First-principles data

solid Zn(C8H11N2)(tBu) (C8H11N2 has SMILES CC(C)N=Cc1ccc[n-]1), molecular crystal, space group P21/c, 4 formula units per primitive cell | r²SCAN+rVV10//rev-vdW-DF2 (remark: the same calculation in rev-vdW-DF2 missed its lab check on differences between like compounds) | static sublimation energy (no vibrations) 121.1 kJ/mol | sublimation enthalpy at 298 K (estimated as the static energy minus 2RT) 116.1 kJ/mol